* Mn$_{6}$ZnSn intermetallic (#187): DFT-HSE06 (remark: not the ground state; doubtful: it includes the strain energy of another functional's geometry) enthalpy of formation 0.81 eV atom⁻¹